Calculated properties

At the r²SCAN with a full core hole level, an O atom (neighbours Ga at 1.81 Å (which has 4 O), Zn at 1.87 Å (4 O), Zn at 2.07 Å (5 O); 2.63 Å from the defect) at an O vacancy (charge +2; the missing O was bonded to 2 Ga and 2 Zn; nearest metals Ga at 2.2 Å, Zn at 2.4 Å, Zn at 2.5 Å, Ga at 2.6 Å and Ga at 3.2 Å) in a-Ga-Zn-O (cation ratio Ga:Zn = 1:1) (1 eV broadening, energy scale calibrated to ZnO's measured peak) (remark: not checked against measurements; a learned potential made the glass) shows a X-ray absorption cross-section σ at O K-edge peak 1 of 3 of 1.02 Mb, an O K-edge absorption cross section at the 2nd of 3 peaks of 0.48 Mb and an absolute height of the 3rd of 3 oxygen K-edge absorption peaks of 0.43 Mb.
At the DFT (PBEsol) level, an individual Al adatom at the Pt(111) B-step with triangular microfacets (remark: the same calculation in r2SCAN+rVV10 missed its lab check on metal adatoms) shows an adsorption energy at the base of the step, with respect to an isolated atom (negative means binding) of -6.009 eV.
At the HSE06 ΔSCF on r²SCAN geometries level, an O atom (neighbours Ga at 1.85 Å (which has 4 O), Zn at 1.97 Å (3 O), In at 2.10 Å (5 O); 2.73 Å from the defect) at an O vacancy holding one H (charge +1; as H on metal; the missing O was bonded to 1 In and 2 Zn; nearest metals Zn at 1.7 Å, Zn at 1.7 Å, Zn at 2.8 Å, In at 3.0 Å and In at 3.3 Å) in amorphous In-Ga-Zn oxide (In:Ga:Zn = 1:1:4) (remark: not checked against measurements; a learned potential made the glass; includes a lasting rearrangement of the glass; without the cell's charged background, about 0.2 eV higher per unit of positive charge) shows an O 1s chemical shift in binding energy, referenced to the average of all O sites in the defect-free film of -0.49 eV.
At the RPBE//rev-vdW-DF2 level, the reaction Hf(NH3)Br4* → HfBr4* + NH3* on Hf/N-terminated HfN(100) (remark: a stray imaginary mode, so a lower structure may lie near; no saddle was found on the path) shows an Ea along the proposed path (from the adsorbed reactant) of 0.74 eV.
At the one-shot HSE06 on r²SCAN+rVV10 orbitals and geometries level, a free-standing (011) slab of polar orthorhombic (Pca21) Hf0.5Zr0.5O2 with 8 cation layers (polar axis c, Hf and Zr in alternate planes, with 1 × (O replaced by N on the positive face and H⁺ added on the negative face) per 37 Å² cell) (remark: not checked against measurements; the bare film is only metastable; sensitive to the arrangement of H) shows a shift in bulk-based ionization potential from the bare-slab value (averaged over both surfaces) of 0.00 eV.
At the r²SCAN + one-dimensional multiphonon theory with HSE06 coupling level, a nitrogen substitutional adjacent to a tin substitutional (N_Ge–Sn_Ge) in germanium-I (net spin 1 μB at charge 0 and 0 μB at charge -1) (remark: one vibration describes it poorly; from an extrapolated curve; such values missed their lab check badly, and real capture can be far faster) shows a direct multiphonon hole capture cross-section at room temperature, charge state -1 of 1.8e-14 cm².
At the harmonic transition-state theory on RPBE//rev-vdW-DF2 level, the reaction SiHCl3* → SiHCl2* + Cl* on Ni/Si-terminated NiSi(010) (axes b < a < c) (remark: the reactant is unbound in this method, so this means little) shows a log10 kf(200 °C) in s⁻¹ of 10.0, a log10 kf(300 °C) in s⁻¹ of 10.5 and a log10 kf(400 °C) in s⁻¹ of 10.9.
At the RPBE on r²SCAN+rVV10 geometries level, a ferroelectric o-phase (Pca21) ZrO2 (001) layer between two grounded W (110) contacts (8 cation planes thick, bcc W strained to fit the film, abrupt single-domain model, polarization counted from cubic fluorite, with 1/2 H added for each outermost cation at its top interface, at the top electrode) (remark: the same calculation in r2SCAN+rVV10 missed its lab check; includes any change in the interface's bonding) shows an electron barrier with polarization pointing away from the electrode minus that with it pointing toward the electrode of -0.18 eV.
At the TASK on r²SCAN geometries level, cubic ZnS (F-43m) with Cl on 6.25% of the S sites (1.6×10²¹ cm⁻³) (periodic array of neutral dopants, at the undoped r2SCAN lattice, no spin-orbit coupling) (remark: not checked against measurements) shows a zone-folding-corrected Fermi velocity ratio vF(doped)/vF(undoped band) of 1.05, a spectral weight retained by the unfolded band at EF of 73 %, a Cl band character at EF of 5.6 % and a projection of the pristine host band onto the atom the dopant replaces, at the Fermi surface of 3.2 %.
At the rev-vdW-DF2 level, the loss of one H atom from adsorbed CH3CH(CH3)OH to the Ru(0001) surface, leaving CH3CH(CH3)O* and H*, at a fluorine precoverage of 11.8 atoms per nm² (1.02 nm² cell) shows a r(O···H) of the scissile bond in the transition structure of 1.55 angstrom, a transition-state imaginary-mode wavenumber with immobile slab atoms, sign dropped of 1218 cm-1, a net Bader charge of the adsorbate at the transition state of 0.01 e and a ZPE correction to the forward barrier of -0.22 eV.
According to PBEsol on HSE06 geometries, a rhodium-on-silicon substitution (Rh_Si) in 4H-silicon carbide (4H polytype, charge -1, spin 1, on the hexagonal site of Si, about Cs symmetry, nucleus: Si with 4 C at 1.84 to 1.90 Å, 3.1 Å from the atom with the most spin, mean of 2 alike) (remark: the ground state is unsure) has a Voronoi atomic spin population ρ of 0.036 electrons.
At the r²SCAN on r²SCAN+rVV10 geometries level, intact adsorbed CF4 on clean m-ZrO2(-111) (coverage 0.75 per nm²) shows a change in the vacuum energy level from the adsorbate-free to the adsorbate-covered surface of -0.24 eV.
At the RPBE on r²SCAN geometries level, K substituting for Ti in amorphous Ti42Si8N50 (mean over sites) (remark: not checked against measurements; a learned potential made the glass; some hops differ from the host atom's; only 1 site gave a value; sites were chosen for an easy hop of the host's atom) shows an Eb(solute–V_Ti), neighbouring pair, positive for attraction of 0.28 eV.
According to a mean-field microkinetic model on RPBE//rev-vdW-DF2 (worse than guessing on published processes), thermal ALD, film: CoSi, starting surface: CoSi(100), mixed Co/Si termination, pulse sequence: Co2(CO)8, SiHCl3, H2 (doses: 10 Pa for 2 s then 100 Pa for 10 s then 100 Pa for 10 s, with 5 s purges) (remark: this model missed its lab check; growth from the precursor alone may be false; the model has no sink for the precursor's carbon, so any that stays limits growth; unlimited, CVD-like growth from an endless supply of gas, off the film's composition) has a net growth per cycle of cobalt at a deposition temperature of 200 °C of 30000 atoms/nm² and a net growth per cycle of silicon at a deposition temperature of 200 °C of 2.5 atoms/nm².
According to rev-vdW-DF2, the reaction HCHO* → HCO* + H* on Rh(111) precovered with 1.9 (Cp) per nm² (1.57 nm² cell) has a r(C···H) of the scissile bond in the transition structure of 1.39 angstrom, a transition-state imaginary-mode wavenumber with immobile slab atoms, sign dropped of 414 cm-1, a net Bader charge of the adsorbate at the transition state of -0.49 e and a ZPE correction to the forward barrier of -0.13 eV.
According to HISS, substitutional F at the O site in a-InGaZnO with In:Ga:Zn = 3:1:1 (remark: a learned potential made the glass; not checked against measurements; a lower hop is often missed; one hop doesn't show how mobile it is) has a site-to-site standard deviation of the lowest single-hop migration barrier of F in charge state +1 of 0.76 eV.
At the DD-r²SCAN level, a nickel-on-yttrium substitution (Ni_Y) in cubic yttrium oxide (on the Y site with 6 O neighbours at a mean 2.28 Å, net spin 1 μB at charge +2 and 0 μB at charge +1, in a metastable form at charge +2) (remark: the same atoms are lower as another defect; the host itself traps this carrier about as well) shows a (+/2+) charge transition level above the VBM of 1.02 eV and a (+/2+) charge transition level below the CBM of 5.79 eV.
At the rev-vdW-DF2 level, an individual Cl atom on an uncovered InAs(110) substrate (remark: the same calculation in r2SCAN+rVV10 missed its lab check on barriers) shows a lowest-barrier direction's hop activation energy of 0.282 eV and an activation energy for surface diffusion by hopping, second-lowest-barrier direction of 0.933 eV.
According to r²SCAN + transition-state theory, V_O in a-In-Ga-O (In:Ga = 3:1) (180-atom sample no. 8) (remark: a learned potential made the glass; not checked against measurements; corrected for the glass's own relaxation) has a common logarithm of the defect's diffusion coefficient in cm² s⁻¹, charge state +2, 100 °C of -17.6, a common logarithm of the defect's diffusion coefficient in cm² s⁻¹, charge state +2, 200 °C of -14.0, a common logarithm of the defect's diffusion coefficient in cm² s⁻¹, charge state +2, 300 °C of -11.6 and a common logarithm of the defect's diffusion coefficient in cm² s⁻¹, charge state +2, 400 °C of -10.0.
At the r2SCAN meta-GGA level, a phosphorus-on-indium antisite adjacent to a phosphorus-on-indium antisite (P_In–P_In) in zinc-blende indium phosphide (in its lowest form at each charge) shows a (0/2+) charge transition level above the VBM of 0.87 eV, a dε(+2/0)/dP, referenced to the VBM of 8 meV/GPa and a pressure coefficient of the depth of the (+2/0) charge transition level below the conduction band edge of 77 meV/GPa.
According to r²SCAN+rVV10, the band of the bend of OH bonded to Si (the higher in wavenumber of 2 such; one mode per cell) at the reacting site after the step O-HfBr3* + NH3 → O-HfBr2(NH2)* + HBr (earlier: HfBr4 binds at O-H and loses Br as HBr) on α-cristobalite SiO2(101) with 4.9 single silanols per nm² (1.6 nm² cell) (remark: not checked against measurements; the product may have lower forms) has an infrared intensity per cell for polarization perpendicular to the surface of 19 km/mol.
According to r²SCAN+rVV10//rev-vdW-DF2, Mo5Si3(110), Si-terminated: cyclo[CCCHCHCHCH]* → CCHCHCHCHC* (remark: the same calculation in rev-vdW-DF2 missed its lab check) has an Ea from the adsorbed reactant of 1.71 eV.
According to RPBE on r²SCAN geometries, an iridium-on-niobium substitution (Ir_Nb) in NbAl3 (niobium trialuminide) (I4/mmm) (remark: not checked against measurements) has a solution energy of Ir relative to bulk Ir and bulk Nb of 0.45 eV.
According to ωB97M-V//ωB97X-D3(BJ), the intermediate complex on the reactant side of the transition state for the gas-phase insertion Ta(CH3)3Cl2 + GeH2 → Ta(GeH2CH3)(CH3)2Cl2 (singlet) (remark: not checked against measurements) has a relative enthalpy ΔH at 298 K (isolated reactants taken as zero) of -92.2 kJ mol⁻¹.